First-principles data

crystal  system  functional  log10 of the forward rate constant in s⁻¹ (200 °C)  log10 of the forward rate constant in s⁻¹ (300 °C)  log10 of the forward rate constant in s⁻¹ (400 °C)  log10 of the backward rate constant in s⁻¹ (300 °C, per site at unit coverages)
SiN(CH₃)₂* → N(CH₃)₂* + Si* on Mo(111)  -  harmonic transition-state theory on RPBE//rev-vdW-DF2  10.8  11.3  11.6  8.6
the reaction CH2C(CH2)CH2O* → tmm* + O* on Ru(10-15)  tmm: trimethylenemethane  harmonic transition-state theory on RPBE//rev-vdW-DF2  3.7  5.4  6.5  -4.7